Computed values

formula  system  method  remark  result
amorphous In-Ga-Zn oxide (In:Ga:Zn = 3:1:1)  Zn atom (bonded to 4 O; 2.45 Å from the defect) at interstitial H (charge +1; as a hydroxyl; nearest metals Zn at 2.3 Å, Zn at 2.5 Å, In at 2.6 Å, In at 2.8 Å and In at 2.8 Å)  HSE06 on r²SCAN geometries  such values missed their lab check; a learned potential made the glass; includes a lasting rearrangement of the glass  ⁶⁷Zn NMR quadrupolar coupling parameter C_Q 24.2 MHz
InGaZnO<sub>4</sub> in a low-density amorphous state at 4.75 g/cm³  Zn atom (bonded to 4 O; 1.98 Å from the defect) at an O vacancy (charge +2; the missing O was bonded to 1 In and 3 Zn; nearest metals Zn at 2.0 Å, Zn at 2.5 Å, In at 2.5 Å, Zn at 2.9 Å and Zn at 3.2 Å)  r²SCAN  such values missed their lab check; a learned potential made the glass; the sign means little, as η is near 1  ⁶⁷Zn NMR quadrupolar coupling parameter C_Q -11.3 MHz; EFG asymmetry parameter η 0.90
amorphous multicomponent oxide with In, Ga and Zn cations in a mole ratio of 2:1:3  Zn atom (bonded to 4 O; 2.53 Å from the defect) at interstitial H (charge +1; as a hydroxyl; nearest metals In at 2.4 Å, Zn at 2.4 Å, Zn at 2.5 Å, Zn at 2.6 Å and Zn at 2.7 Å)  LAK on r²SCAN geometries  such values missed their lab check; a learned potential made the glass  ⁶⁷Zn NMR quadrupolar coupling parameter C_Q -10.9 MHz
amorphous indium zinc oxide with an atomic In:Zn ratio of 1:5  Zn atom (bonded to 4 O; 3.97 Å from the defect) at an O vacancy holding two H (charge 0; as two H on metals; the missing O was bonded to 4 Zn; nearest metals Zn at 1.9 Å, Zn at 1.9 Å, Zn at 2.3 Å, Zn at 2.4 Å and Zn at 3.1 Å)  LAK on r²SCAN geometries  such values missed their lab check; a learned potential made the glass  ⁶⁷Zn NMR quadrupolar coupling parameter C_Q -14.1 MHz
amorphous multicomponent oxide with In, Ga and Zn cations in a mole ratio of 1:3:6  Zn atom (bonded to 4 O; 3.31 Å from the defect) at interstitial H (charge -1; as H on metal; nearest metals Zn at 1.6 Å, Zn at 1.8 Å, Ga at 2.5 Å, Zn at 3.1 Å and Zn at 3.3 Å)  r²SCAN  such values missed their lab check; a learned potential made the glass; usually not the lowest form at this charge  ⁶⁷Zn NMR quadrupolar coupling parameter C_Q 18.5 MHz; EFG asymmetry parameter η 0.59
amorphous gallium zinc oxide with an atomic Ga:Zn ratio of 1:5  Zn atom (bonded to 3 O; to 4 O without the defect; 2.61 Å from the defect) at an O vacancy holding one H (charge +1; as H on metal; the missing O was bonded to 2 Ga and 1 Zn; nearest metals Ga at 1.9 Å, Ga at 2.0 Å, Zn at 2.6 Å, Zn at 3.0 Å and Zn at 3.4 Å)  r²SCAN  such values missed their lab check; a learned potential made the glass  ⁶⁷Zn NMR quadrupolar coupling parameter C_Q 48.3 MHz; EFG asymmetry parameter η 0.51
amorphous indium zinc oxide with an atomic In:Zn ratio of 1:1  Zn atom (bonded to 4 O; 2.82 Å from the defect) at interstitial H (charge -1; as a hydroxyl; nearest metals Zn at 2.4 Å, Zn at 2.5 Å, Zn at 2.8 Å, Zn at 2.8 Å and Zn at 2.8 Å)  r²SCAN  such values missed their lab check; a learned potential made the glass; it may ionize in a larger cell; metals trap two of the electrons, and in HSE06 such forms are almost never as stable as charge +1  ⁶⁷Zn NMR quadrupolar coupling parameter C_Q 26.0 MHz; EFG asymmetry parameter η 0.65
amorphous multicomponent oxide with In, Ga and Zn cations in a mole ratio of 1:1:4  Zn atom (bonded to 4 O; 3.68 Å from the defect) at interstitial H (charge -1; as H on metal; nearest metals Zn at 1.6 Å, Zn at 1.8 Å, Zn at 2.7 Å, Zn at 3.0 Å and Ga at 3.1 Å)  HSE06 on r²SCAN geometries  such values missed their lab check; a learned potential made the glass; usually not the lowest form at this charge; the sign means little, as η is near 1  ⁶⁷Zn NMR quadrupolar coupling parameter C_Q 19.2 MHz